First-principles data

| crystal | case | theory | remark | log10(rate/s⁻¹) per free site from the gas at 1 Torr, 100 °C | log10(rate/s⁻¹) per free site from the gas at 1 Torr, 200 °C | log10(rate/s⁻¹) per free site from the gas at 1 Torr, 300 °C | log10(rate/s⁻¹) per free site from the gas at 1 Torr, 400 °C | log10(k/s⁻¹) from the adsorbed state at 100 °C | log10(k/s⁻¹) from the adsorbed state at 200 °C |
|---|---|---|---|---|---|---|---|---|---|
| β-Si3N4(0001) terminated with 6.0 NH2 and 6.0 NH groups per nm² | reaction N-GaMe2* + NH3 → N-GaMe(NH2)* + CH4 (co-reactant's ligand exchange; following N-H* + GaMe3 → N-GaMe2* + CH4; the grafted Ga is bonded to one N and one NH2 of the surface), cell cross-section 1.50 nm² parallel to the surface | transition-state theory on ωB97M-V//r2SCAN+rVV10 with a CCSD(T) cluster correction | r2SCAN+rVV10 missed its lab check on barriers | -13.3 | -9.6 | -7.2 | -5.4 | -8.2 | -3.5 |